Calculated properties

PBEsol run on Sc₃Hf₂TaRu₆ (Cmmm) finished: elastic Debye temperature = 391.2 K
r2SCAN50 run on Bi₂InS₄I (C2/m) finished: theoretical smallest direct gap = 4.344 eV
HSE06+D3 run on Ge₂H₆O₂S (Cmcm), -2.25% uniaxial strain along [010] finished: theoretical smallest direct gap = 4.309 eV, hole mass (harmonic mean over directions) = 1.552 m_e
r2SCAN+D3(BJ) run on C₁₈H₁₅IF₃NO (P1) (remark: doubtful) finished: hole mass (harmonic mean over directions) = 3.031 m_e